Relaxed structures from a DFT study of a Ga vacancy near the interface of HfO2 on GaAs(110)

They can include metastable forms and reference structures, such as a clean host or a free molecule. Learned potentials proposed many of the starting structures, and made any amorphous part.

A periodic cell (As48Ga47H4Hf39O78, charge +3), relaxed in r2SCAN:
216
Lattice="11.3358 0 0 0 12.0234 0 -0.0142 0.5917 27.5038" pbc="T T T"
Ga 8.253 2.314 0.054
Ga 2.25 10.117 0.227
As 1.24 0.224 0.317
As 6.915 4.388 0.282
Ga 2.932 2.087 0.412
As 1.385 4.026 0.44
Ga 8.729 10.385 0.453
Ga 8.574 6.127 0.627
As 7.359 8.307 0.611
Ga 2.703 5.998 0.75
As 1.283 7.995 0.759
Ga 6.195 0.549 2.195
As 9.847 2.171 2.199
Ga 0.038 0.213 2.439
As 4.33 2.117 2.437
Ga 5.738 4.175 2.428
Ga 0.023 4.069 2.458
As 4.311 6.191 2.533
As 9.976 10.238 2.539
As 9.997 6.127 2.586
Ga 6.036 7.847 2.561
Ga 11.277 8.202 2.736
Ga 8.557 2.162 4.319
As 2.951 10.167 4.287
As 7.101 0.139 4.398
As 1.48 4.125 4.421
As 1.457 0.148 4.496
Ga 2.965 2.134 4.492
As 7.098 4.136 4.454
Ga 8.529 6.107 4.535
Ga 8.564 10.222 4.513
Ga 2.877 6.169 4.55
As 1.452 8.213 4.646
As 7.164 8.199 4.599
As 9.95 2.156 6.346
Ga 5.649 0.173 6.395
Ga 0.047 4.151 6.424
As 4.177 10.196 6.448
Ga 0.021 0.153 6.537
As 4.274 2.17 6.516
Ga 5.702 4.158 6.486
As 4.277 6.154 6.529
As 9.959 6.163 6.495
Ga 5.631 8.18 6.524
As 9.93 10.193 6.529
Ga 11.325 8.199 6.635
Ga 8.504 2.162 8.368
As 1.448 4.175 8.409
As 7.087 12.164 8.367
As 1.394 0.186 8.543
Ga 2.835 2.162 8.522
As 7.095 4.166 8.471
Ga 8.494 6.182 8.486
As 7.069 8.202 8.494
Ga 2.77 10.203 8.518
Ga 8.516 10.18 8.545
Ga 2.855 6.172 8.55
As 1.433 8.16 8.569
As 9.953 2.195 10.341
Ga 0.035 4.192 10.389
Ga 5.656 12.191 10.363
As 4.231 2.153 10.508
Ga 5.62 4.17 10.468
As 4.253 6.196 10.548
As 9.91 6.169 10.466
Ga 5.625 8.225 10.491
As 4.195 10.213 10.479
As 9.977 10.155 10.527
Ga 0.024 8.134 10.582
Ga 11.325 12.206 10.593
As 7.263 12.186 12.205
Ga 8.473 2.279 12.263
As 1.501 4.167 12.336
As 7.016 4.193 12.447
Ga 8.362 6.212 12.375
As 7.01 8.228 12.471
Ga 8.543 10.123 12.516
Ga 2.713 10.209 12.513
Ga 2.883 2.135 12.606
As 1.446 8.112 12.583
Ga 2.946 6.135 12.678
As 1.35 12.231 12.654
Ga 5.648 12.112 13.923
As 9.996 2.338 14.201
Ga 11.3 4.495 14.153
As 9.661 6.246 14.402
Ga 11.16 8.202 14.415
As 4.145 10.232 14.407
Ga 5.674 4.167 14.529
Ga 5.63 8.253 14.523
As 4.326 2.074 14.569
Ga 11.098 12.229 14.629
As 9.771 10.196 14.673
As 4.287 6.189 14.757
H 8.936 2.396 15.28
O 1.156 5.06 15.407
O 6.474 11.692 15.574
H 6.585 8.486 15.734
O 7.014 4.141 15.939
O 0.401 8.031 16.297
O 0.074 0.735 16.498
Hf 4.368 11.948 16.608
Hf 8.322 5.629 16.72
Hf 1.564 6.269 16.8
O 8.663 7.904 17.194
O 9.056 3.835 17.294
Hf 10.239 9.076 17.31
O 5.856 1.212 17.45
O 6.527 6.32 17.421
Hf 7.237 11.632 17.354
O 3.083 1.208 17.461
O 2.728 10.771 17.459
Hf 10.388 2.352 17.617
Hf 6.925 2.882 17.598
O 3.239 7.51 17.609
O 8.537 1.323 17.669
O 2.887 4.936 17.687
O 5.095 3.802 17.847
O 5.378 10.53 17.773
O 8.976 10.666 17.792
O 0.233 5.549 18.023
Hf 4.632 5.962 17.987
Hf 1.297 12.215 18.038
O 1.082 2.487 18.183
Hf 3.207 3.044 18.356
Hf 3.701 9.317 18.445
O 8.718 5.97 18.733
O 0.057 10.451 18.664
Hf 7.43 7.595 18.904
O 10.637 7.959 19.037
O 10.812 0.968 19.117
O 5.279 7.785 19.224
O 7.26 11.818 19.466
O 7.158 3.243 19.638
Hf 10.551 5.948 19.615
Hf 9.334 11.713 19.561
O 10.423 3.493 19.657
O 2.15 9.08 19.839
O 7.701 9.293 19.88
O 1.924 0.689 19.974
O 4.337 2.154 20.031
O 2.252 3.766 20.032
O 4.892 5.249 19.973
O 4.186 10.401 20.197
Hf 0.164 9.186 20.343
Hf 0.719 2.429 20.407
Hf 6.271 10.505 20.596
O 7.254 6.835 20.807
Hf 8.779 3.413 20.896
Hf 5.526 3.474 20.93
O 8.929 1.277 20.951
O 0.672 6.394 21.035
O 10.126 10.63 21.069
Hf 3.494 0.596 21.208
O 9.418 5.299 21.218
Hf 5.262 6.832 21.219
O 3.289 7.084 21.443
Hf 2.283 5.174 21.529
O 5.429 12.122 21.591
O 10.047 8.052 21.661
Hf 3.123 9.178 21.7
O 5.292 8.856 21.856
O 0.167 1.292 22.071
O 0.912 3.705 22.108
O 7.215 4.349 22.096
O 4.101 4.267 22.232
O 1.14 8.946 22.222
O 7.53 10.858 22.325
Hf 8.187 6.269 22.542
O 2.896 1.851 22.593
O 3.067 11.067 22.56
O 5.944 2.326 22.699
Hf 9.193 9.591 22.696
Hf 9.663 0.921 22.822
O 9.322 3.006 22.838
Hf 0.211 7.256 23.008
O 5.867 6.524 23.16
O 7.76 8.272 23.32
O 1.786 5.906 23.366
Hf 6.273 12.274 23.373
O 10.003 6.079 23.603
Hf 0.964 2.415 23.714
O 10.046 11.156 23.769
Hf 4.231 3.043 23.935
Hf 5.834 8.674 23.873
O 3.546 8.817 23.908
O 7.916 1.145 24.041
Hf 7.576 3.188 23.956
O 10.264 8.627 24.166
O 5.541 10.615 24.304
O 4.609 0.967 24.488
O 7.817 5.325 24.454
Hf 3.435 11.406 24.518
O 10.717 1.469 24.601
O 1.711 12.42 24.678
O 2.435 3.204 24.845
O 4.004 5.052 24.753
O 0.192 4.234 24.895
O 5.922 3.555 25.008
Hf 5.817 5.708 25.126
Hf 2.035 5.235 25.245
O 0.9 7.3 25.159
Hf 9.812 5.094 25.333
Hf 11.265 11.686 25.334
O 0.974 9.887 25.419
O 5.702 7.649 25.542
Hf 2.583 8.501 25.588
O 8.822 3.374 25.777
Hf 10.737 8.572 26.043
O 3.406 10.303 26.3
O 3.148 6.769 26.409
O 9.761 6.769 26.564
O 9.996 10.439 26.59
H 3.971 2.592 26.779
H 6.364 8.711 26.988
As 7.065 0.722 27.474

A periodic cell (As48Ga47H4Hf39O78, charge +3), relaxed in r2SCAN:
216
Lattice="11.3358 0 0 0 12.0234 0 -0.0142 0.5917 27.5038" pbc="T T T"
As 7.015 0.081 0.009
Ga 8.112 2.286 0.011
As 1.338 0.12 0.278
As 6.884 4.402 0.271
Ga 2.845 2.108 0.421
As 1.346 4.049 0.432
Ga 8.687 10.349 0.443
Ga 8.536 6.153 0.617
Ga 2.642 10.099 0.58
As 1.282 8.06 0.722
As 7.337 8.299 0.655
Ga 2.649 6.035 0.779
Ga 11.069 0.259 1.999
Ga 5.873 0.16 2.233
As 9.739 2.259 2.164
As 4.338 2.108 2.39
Ga -0.002 4.101 2.416
Ga 5.723 4.189 2.409
As 4.317 10.182 2.425
As 4.345 6.189 2.488
Ga 5.748 8.188 2.533
As 9.986 6.153 2.572
As 9.971 10.239 2.582
Ga 11.312 8.208 2.698
Ga 8.509 2.146 4.302
As 7.09 0.164 4.367
As 7.106 4.147 4.436
As 1.441 4.179 4.415
As 2.796 10.364 4.424
Ga 3.218 2.54 4.455
Ga 8.525 6.138 4.513
Ga 2.95 6.183 4.491
As 7.157 8.174 4.506
Ga 8.497 10.228 4.521
As 1.54 8.214 4.577
As 9.941 2.215 6.319
Ga 5.705 0.143 6.373
As 4.267 10.146 6.401
As 4.293 2.136 6.542
Ga 0.074 4.193 6.457
Ga 5.734 4.163 6.474
As 4.3 6.149 6.513
As 9.979 6.187 6.467
Ga 5.722 8.138 6.47
As 9.934 10.151 6.506
Ga 0.074 8.191 6.585
Ga 11.091 0.189 6.879
Ga 8.512 2.166 8.388
As 1.469 4.203 8.428
As 7.108 12.161 8.373
Ga 2.837 2.199 8.537
As 7.119 4.177 8.471
Ga 2.897 6.187 8.542
Ga 8.541 6.189 8.479
As 7.089 8.184 8.487
Ga 2.835 10.174 8.463
As 1.46 8.165 8.559
Ga 8.526 10.163 8.562
As 1.449 12.199 8.56
As 9.978 2.196 10.347
Ga 0.055 4.2 10.409
Ga 5.679 12.19 10.371
As 4.252 2.154 10.507
Ga 5.639 4.177 10.474
As 4.273 6.203 10.55
As 9.93 6.171 10.473
Ga 5.647 8.23 10.486
As 4.211 10.218 10.464
As 9.992 10.153 10.535
Ga 0.047 8.136 10.58
Ga 0.001 12.201 10.63
As 7.276 12.192 12.218
Ga 8.492 2.282 12.273
As 1.52 4.173 12.349
Ga 8.375 6.219 12.381
As 7.032 4.196 12.451
As 7.024 8.235 12.468
Ga 8.555 10.129 12.529
Ga 2.728 10.209 12.511
Ga 2.9 2.141 12.613
As 1.456 8.116 12.587
Ga 2.964 6.143 12.686
As 1.369 12.234 12.674
Ga 5.66 12.118 13.939
As 10.012 2.351 14.206
Ga 11.313 4.511 14.164
As 9.664 6.252 14.412
Ga 11.164 8.206 14.428
As 4.158 10.235 14.403
Ga 5.683 4.174 14.539
Ga 5.644 8.257 14.523
As 4.337 2.08 14.573
As 9.776 10.201 14.679
Ga 11.095 12.237 14.656
As 4.302 6.197 14.757
H 8.949 2.418 15.282
O 1.174 5.095 15.4
O 6.475 11.694 15.588
H 6.609 8.49 15.723
O 7.011 4.144 15.948
O 0.393 8.042 16.307
O 0.065 0.737 16.513
Hf 4.359 11.947 16.627
Hf 8.315 5.641 16.739
Hf 1.549 6.277 16.828
O 8.652 7.908 17.205
O 9.046 3.842 17.308
Hf 10.231 9.081 17.334
O 6.514 6.324 17.429
Hf 7.229 11.638 17.375
O 3.071 1.211 17.466
O 5.842 1.216 17.46
O 2.722 10.772 17.471
Hf 10.376 2.36 17.649
Hf 6.914 2.888 17.613
O 3.223 7.511 17.622
O 8.521 1.333 17.678
O 2.873 4.939 17.701
O 5.367 10.532 17.782
O 8.97 10.674 17.804
O 5.081 3.806 17.853
O 0.202 5.541 18.021
Hf 4.621 5.963 18.007
Hf 1.286 12.213 18.058
O 1.071 2.484 18.199
Hf 3.194 3.044 18.374
Hf 3.689 9.317 18.47
O 8.701 5.977 18.746
O 0.053 10.445 18.675
Hf 7.412 7.602 18.922
O 10.627 7.956 19.045
O 10.799 0.961 19.134
O 5.265 7.791 19.233
O 7.246 11.822 19.481
Hf 10.536 5.946 19.63
Hf 9.319 11.713 19.591
O 7.145 3.243 19.651
O 10.409 3.486 19.669
O 2.142 9.085 19.858
O 7.689 9.302 19.889
O 1.916 0.691 19.988
O 4.323 2.159 20.041
O 2.236 3.77 20.044
O 4.881 5.255 19.983
O 4.177 10.404 20.215
Hf 0.708 2.427 20.433
Hf 0.154 9.178 20.362
Hf 6.26 10.51 20.623
O 7.237 6.841 20.818
Hf 8.765 3.411 20.916
Hf 5.511 3.477 20.946
O 8.92 1.274 20.973
O 0.659 6.402 21.036
O 10.119 10.621 21.081
Hf 3.48 0.6 21.235
O 9.401 5.299 21.224
Hf 5.244 6.834 21.241
Hf 2.263 5.179 21.54
O 3.273 7.091 21.46
O 5.417 12.129 21.606
O 10.029 8.048 21.673
Hf 3.109 9.188 21.73
O 5.276 8.859 21.874
O 0.151 1.296 22.091
O 0.892 3.71 22.12
O 7.199 4.354 22.104
O 4.087 4.28 22.24
O 1.124 8.944 22.235
O 7.517 10.864 22.338
O 2.878 1.87 22.599
Hf 8.172 6.276 22.557
O 3.057 11.076 22.584
O 5.921 2.333 22.71
Hf 9.177 9.592 22.713
Hf 9.65 0.923 22.856
O 9.305 3.012 22.857
Hf 0.191 7.26 23.032
O 5.851 6.527 23.172
O 7.737 8.275 23.328
O 1.764 5.908 23.37
Hf 6.253 12.281 23.395
O 9.985 6.069 23.611
Hf 0.946 2.423 23.739
O 10.03 11.154 23.786
Hf 4.207 3.051 23.948
Hf 5.811 8.678 23.897
O 3.53 8.842 23.941
Hf 7.551 3.197 23.963
O 7.896 1.153 24.053
O 10.234 8.615 24.174
O 5.534 10.621 24.323
O 4.586 0.97 24.5
O 7.795 5.33 24.464
O 10.709 1.46 24.621
Hf 3.422 11.396 24.562
O 1.712 12.435 24.686
O 3.982 5.066 24.758
O 2.418 3.216 24.864
O 0.172 4.234 24.906
O 5.898 3.557 25.022
Hf 5.794 5.715 25.14
O 0.877 7.286 25.171
Hf 9.791 5.088 25.345
Hf 2.017 5.264 25.255
O 0.955 9.869 25.35
Hf 11.281 11.667 25.348
O 5.684 7.649 25.558
Hf 2.559 8.543 25.638
O 8.784 3.37 25.78
Hf 10.73 8.569 26.051
O 3.41 10.313 26.344
O 3.11 6.778 26.426
O 9.74 6.768 26.569
O 10.004 10.44 26.609
H 3.932 2.615 26.828
H 6.421 8.831 26.961

A periodic cell (As48Ga47H4Hf39O78, charge +3), relaxed in r2SCAN:
216
Lattice="11.3358 0 0 0 12.0234 0 -0.0142 0.5917 27.5038" pbc="T T T"
As 7.135 0.13 0.045
Ga 8.221 2.314 0.078
As 1.268 0.104 0.315
As 6.946 4.421 0.322
Ga 2.837 2.033 0.431
As 1.363 4.042 0.462
Ga 8.734 10.338 0.483
Ga 2.739 10.173 0.621
Ga 8.561 6.211 0.665
As 7.326 8.337 0.691
Ga 2.634 6.046 0.813
As 1.326 8.114 0.762
Ga 5.813 0.126 2.147
As 9.811 2.198 2.21
Ga 0.046 0.239 2.403
As 4.328 2.139 2.41
Ga 11.312 4.102 2.439
Ga 5.659 4.201 2.4
As 4.324 6.253 2.528
Ga 5.635 8.336 2.508
As 10.03 6.206 2.612
As 4.226 10.333 2.567
As 9.986 10.269 2.587
Ga 0.065 8.291 2.786
As 7.054 0.164 4.321
Ga 8.486 2.14 4.286
As 1.449 0.204 4.41
Ga 2.918 2.146 4.402
As 1.44 4.175 4.405
As 7.077 4.171 4.419
Ga 2.853 6.229 4.497
Ga 8.48 6.166 4.489
As 7.087 8.204 4.485
Ga 8.486 10.216 4.498
As 1.628 8.371 4.716
As 9.91 2.175 6.307
As 4.075 10.088 6.289
Ga 5.559 12.108 6.261
Ga 0.031 0.153 6.415
As 4.245 2.15 6.449
Ga 5.68 4.128 6.432
Ga 0.005 4.165 6.382
Ga 5.629 8.176 6.436
As 4.271 6.148 6.494
As 9.915 6.176 6.468
Ga 0.014 8.166 6.523
As 9.933 10.191 6.487
Ga 8.475 2.124 8.315
As 7.027 12.142 8.292
Ga 2.816 2.143 8.444
As 1.429 4.174 8.367
As 7.073 4.163 8.439
Ga 8.477 6.172 8.448
As 7.06 8.204 8.446
Ga 2.786 10.161 8.392
Ga 2.84 6.169 8.487
As 1.391 8.162 8.542
Ga 8.508 10.181 8.482
As 1.381 12.188 8.478
As 9.932 2.18 10.301
Ga 0.032 4.17 10.348
Ga 5.638 12.165 10.312
As 4.217 2.144 10.448
Ga 5.612 4.149 10.435
As 9.892 6.16 10.441
Ga 5.628 8.21 10.432
As 4.178 10.199 10.424
As 4.245 6.195 10.495
As 9.953 10.168 10.492
Ga 0.008 12.192 10.547
Ga 0.009 8.122 10.563
As 7.259 12.18 12.154
Ga 8.493 2.256 12.257
As 1.503 4.162 12.301
As 7.015 4.177 12.418
Ga 8.373 6.188 12.368
As 7.016 8.22 12.427
Ga 8.553 10.11 12.524
Ga 2.713 10.189 12.477
Ga 2.894 2.114 12.567
Ga 2.964 6.122 12.628
As 1.428 8.104 12.568
As 1.344 12.223 12.641
Ga 5.688 12.032 13.934
As 10.013 2.356 14.19
Ga 0.002 4.514 14.15
As 9.658 6.236 14.404
Ga 11.161 8.178 14.439
As 4.156 10.194 14.374
As 4.39 2.05 14.492
Ga 5.713 4.143 14.546
Ga 5.648 8.223 14.498
As 4.318 6.163 14.68
As 9.785 10.197 14.658
Ga 11.097 12.243 14.656
H 8.965 2.425 15.279
O 1.201 5.147 15.366
O 6.5 11.667 15.579
H 6.608 8.455 15.699
O 7.021 4.128 15.948
O 0.39 8.04 16.308
O 0.073 0.731 16.509
Hf 4.374 11.929 16.631
Hf 8.326 5.641 16.762
Hf 1.554 6.272 16.851
O 8.659 7.894 17.211
O 9.048 3.834 17.318
O 3.079 1.218 17.423
O 5.849 1.203 17.445
O 6.519 6.307 17.43
Hf 10.241 9.069 17.363
Hf 7.248 11.63 17.386
O 2.745 10.767 17.477
Hf 6.924 2.877 17.628
O 3.239 7.494 17.608
O 8.523 1.329 17.676
Hf 10.384 2.357 17.678
O 2.884 4.927 17.696
O 5.086 3.795 17.845
O 5.377 10.519 17.762
O 8.993 10.676 17.802
O 0.192 5.527 18.012
Hf 4.638 5.944 18.041
Hf 1.296 12.204 18.061
O 1.08 2.475 18.201
Hf 3.204 3.029 18.389
Hf 3.709 9.299 18.488
O 0.078 10.427 18.68
O 8.709 5.969 18.762
Hf 7.41 7.59 18.948
O 10.81 0.942 19.137
O 10.638 7.944 19.059
O 5.271 7.772 19.237
O 7.252 11.807 19.481
Hf 10.55 5.933 19.649
Hf 9.327 11.702 19.621
O 7.158 3.231 19.662
O 10.421 3.474 19.677
O 2.165 9.075 19.866
O 7.706 9.302 19.874
O 1.946 0.697 19.976
O 4.344 2.158 20.037
O 4.922 5.243 19.987
O 2.247 3.768 20.053
O 4.214 10.38 20.221
Hf 0.175 9.161 20.386
Hf 0.725 2.42 20.454
Hf 6.285 10.496 20.659
O 7.249 6.845 20.84
Hf 8.778 3.406 20.941
O 8.94 1.262 20.984
Hf 5.532 3.46 20.974
O 0.678 6.403 21.036
O 10.143 10.609 21.095
O 9.418 5.297 21.234
Hf 3.498 0.6 21.25
Hf 5.259 6.799 21.291
O 3.292 7.081 21.462
Hf 2.268 5.176 21.566
O 5.437 12.131 21.612
O 10.055 8.049 21.698
Hf 3.137 9.179 21.752
O 5.304 8.836 21.887
O 0.176 1.291 22.101
O 0.895 3.709 22.127
O 7.224 4.357 22.121
O 4.118 4.303 22.249
O 1.151 8.936 22.243
O 7.545 10.867 22.344
O 2.907 1.885 22.594
Hf 8.196 6.281 22.586
O 3.074 11.075 22.584
O 5.942 2.337 22.723
Hf 9.209 9.59 22.754
Hf 9.675 0.912 22.882
O 9.328 3.006 22.865
Hf 0.217 7.265 23.074
O 5.88 6.52 23.206
O 1.782 5.903 23.389
O 7.757 8.28 23.35
Hf 6.271 12.29 23.409
O 10.01 6.067 23.625
Hf 0.958 2.431 23.763
O 10.048 11.155 23.815
Hf 5.821 8.674 23.924
Hf 4.234 3.064 23.973
Hf 7.596 3.203 24.007
O 3.55 8.829 23.951
O 7.918 1.156 24.064
O 10.268 8.611 24.202
O 5.55 10.624 24.313
O 4.609 0.98 24.508
O 7.824 5.342 24.488
O 10.724 1.465 24.632
Hf 3.433 11.41 24.574
O 1.731 12.462 24.684
O 4.016 5.071 24.792
O 2.438 3.234 24.856
O 0.194 4.246 24.93
O 5.929 3.558 25.039
Hf 5.828 5.713 25.195
O 0.911 7.292 25.193
Hf 2.046 5.277 25.295
Hf 9.823 5.113 25.384
O 0.988 9.884 25.357
Hf 11.319 11.685 25.401
O 5.695 7.65 25.582
Hf 2.594 8.561 25.681
O 8.824 3.393 25.799
Hf 10.769 8.585 26.092
O 3.446 10.337 26.332
O 3.129 6.785 26.454
O 9.765 6.799 26.6
O 10.032 10.437 26.623
H 3.908 2.604 26.811
H 6.478 8.855 26.952

A periodic cell (As48Ga47H4Hf39O78, charge +4, net moment 1 μB), relaxed in r2SCAN:
216
Lattice="11.3358 0 0 0 12.0234 0 -0.0142 0.5917 27.5038" pbc="T T T"
As 7.121 0.125 0.028
Ga 8.222 2.302 0.07
As 1.238 0.114 0.32
As 6.937 4.4 0.322
Ga 2.84 2.012 0.424
As 1.382 4.026 0.479
Ga 8.73 10.334 0.469
Ga 2.633 10.148 0.552
Ga 8.572 6.169 0.656
As 7.359 8.3 0.664
Ga 2.643 6.039 0.797
As 1.298 8.083 0.754
Ga 5.884 0.227 2.186
As 9.808 2.2 2.218
As 4.443 10.255 2.218
Ga 0.026 0.233 2.418
As 4.308 2.139 2.426
Ga 11.318 4.097 2.447
Ga 5.669 4.184 2.407
As 4.318 6.219 2.532
Ga 5.731 8.208 2.51
As 10.02 6.188 2.617
As 9.973 10.262 2.578
Ga 0.033 8.268 2.773
Ga 8.499 2.161 4.304
As 7.069 0.182 4.358
Ga 2.923 2.152 4.436
As 1.446 4.178 4.423
As 7.077 4.178 4.435
As 1.39 0.255 4.454
Ga 2.85 6.239 4.502
Ga 8.489 6.165 4.507
As 7.104 8.206 4.519
Ga 8.497 10.221 4.502
As 1.619 8.382 4.666
As 9.9 2.206 6.337
As 4.101 10.13 6.341
Ga 5.578 12.131 6.304
Ga 5.676 4.148 6.445
Ga 0.009 4.182 6.397
Ga 0.002 0.185 6.459
As 4.251 2.166 6.476
As 4.267 6.17 6.5
As 9.935 6.201 6.475
Ga 0.038 8.203 6.515
Ga 5.623 8.199 6.459
As 9.927 10.209 6.496
Ga 8.471 2.153 8.341
As 7.042 12.165 8.319
As 1.431 4.194 8.379
Ga 2.791 10.188 8.417
As 1.376 0.187 8.501
Ga 2.811 2.161 8.462
As 7.073 4.192 8.45
Ga 2.834 6.192 8.491
Ga 8.488 6.195 8.453
As 1.393 8.19 8.546
As 7.064 8.221 8.46
Ga 8.514 10.194 8.496
As 9.932 2.204 10.319
Ga 5.642 12.184 10.326
Ga 0.031 4.19 10.358
Ga 5.604 4.17 10.438
As 9.894 6.18 10.448
Ga 5.627 8.228 10.442
As 4.18 10.22 10.445
As 4.218 2.161 10.458
As 4.242 6.219 10.495
As 9.953 10.19 10.504
Ga 0.01 8.139 10.566
Ga 0.009 12.212 10.566
As 7.262 12.201 12.165
Ga 8.495 2.275 12.276
As 1.504 4.176 12.302
As 7.012 4.199 12.416
Ga 8.375 6.204 12.375
As 7.018 8.236 12.433
Ga 8.557 10.122 12.535
Ga 2.708 10.201 12.484
Ga 2.89 2.128 12.571
Ga 2.958 6.135 12.623
As 1.423 8.119 12.571
As 1.344 12.237 12.655
Ga 5.69 12.018 13.939
As 10.02 2.373 14.199
Ga 0.009 4.532 14.154
As 9.658 6.245 14.408
Ga 11.161 8.184 14.443
As 4.147 10.196 14.381
As 4.401 2.056 14.481
Ga 5.651 8.239 14.505
Ga 5.716 4.14 14.551
As 4.335 6.172 14.65
As 9.786 10.206 14.659
Ga 11.092 12.253 14.662
H 8.979 2.446 15.295
O 1.224 5.182 15.346
O 6.499 11.661 15.579
H 6.608 8.466 15.708
O 7.02 4.127 15.943
O 0.388 8.047 16.306
O 0.065 0.733 16.508
Hf 4.373 11.925 16.636
Hf 8.323 5.643 16.765
Hf 1.544 6.279 16.86
O 8.655 7.89 17.209
O 9.035 3.832 17.325
O 3.073 1.22 17.407
O 5.845 1.2 17.443
O 6.514 6.303 17.426
Hf 10.236 9.066 17.365
Hf 7.248 11.63 17.387
O 2.742 10.766 17.477
Hf 6.921 2.875 17.627
O 3.238 7.49 17.594
O 8.519 1.326 17.673
Hf 10.379 2.359 17.681
O 2.878 4.926 17.689
O 5.081 3.793 17.837
O 5.374 10.516 17.766
O 8.989 10.672 17.799
O 0.171 5.514 17.994
Hf 4.635 5.937 18.042
Hf 1.291 12.203 18.056
O 1.075 2.473 18.197
Hf 3.197 3.026 18.383
Hf 3.704 9.294 18.483
O 0.071 10.427 18.68
O 8.702 5.97 18.763
Hf 7.403 7.588 18.947
O 10.806 0.941 19.136
O 10.645 7.936 19.051
O 5.264 7.766 19.235
O 7.251 11.803 19.479
Hf 10.545 5.924 19.644
Hf 9.327 11.697 19.617
O 7.151 3.225 19.659
O 10.418 3.47 19.676
O 2.159 9.064 19.858
O 7.704 9.296 19.876
O 1.942 0.692 19.97
O 4.336 2.151 20.03
O 2.241 3.763 20.049
O 4.912 5.234 19.985
O 4.205 10.378 20.217
Hf 0.171 9.158 20.381
Hf 0.721 2.413 20.452
Hf 6.278 10.491 20.651
O 7.241 6.837 20.836
Hf 8.771 3.399 20.937
O 8.935 1.256 20.981
Hf 5.525 3.45 20.969
O 0.671 6.387 21.033
O 10.138 10.604 21.093
Hf 3.494 0.59 21.242
O 9.41 5.289 21.228
Hf 5.252 6.792 21.285
O 3.285 7.071 21.456
Hf 2.266 5.165 21.562
O 5.433 12.125 21.608
O 10.05 8.041 21.687
Hf 3.131 9.169 21.742
O 5.297 8.829 21.88
O 0.172 1.28 22.099
O 0.897 3.696 22.13
O 7.216 4.348 22.117
O 4.112 4.29 22.247
O 1.146 8.926 22.239
O 7.536 10.856 22.342
O 2.905 1.868 22.596
Hf 8.188 6.27 22.578
O 3.067 11.065 22.578
O 5.94 2.327 22.721
Hf 9.199 9.581 22.741
Hf 9.669 0.906 22.875
O 9.32 2.999 22.863
Hf 0.208 7.251 23.059
O 5.87 6.511 23.202
O 7.751 8.268 23.341
O 1.778 5.894 23.386
Hf 6.268 12.279 23.404
O 10.005 6.052 23.614
Hf 0.959 2.414 23.76
O 10.04 11.145 23.808
Hf 5.818 8.667 23.916
O 3.545 8.812 23.937
Hf 4.23 3.052 23.968
Hf 7.584 3.191 23.998
O 7.912 1.145 24.065
O 10.254 8.597 24.191
O 5.541 10.615 24.313
O 4.607 0.972 24.508
O 7.817 5.33 24.483
O 10.718 1.457 24.628
Hf 3.429 11.406 24.56
O 1.721 12.446 24.688
O 4.008 5.061 24.786
O 2.437 3.217 24.862
O 0.195 4.233 24.936
O 5.922 3.55 25.039
Hf 5.821 5.705 25.182
O 0.897 7.279 25.185
Hf 2.04 5.261 25.285
Hf 9.817 5.096 25.369
O 0.966 9.867 25.358
Hf 11.301 11.673 25.387
O 5.695 7.643 25.577
Hf 2.577 8.543 25.649
O 8.818 3.38 25.797
Hf 10.751 8.569 26.076
O 3.414 10.323 26.315
O 3.122 6.78 26.446
O 9.768 6.768 26.596
O 10.018 10.427 26.616
H 3.922 2.563 26.821
H 6.462 8.794 26.958
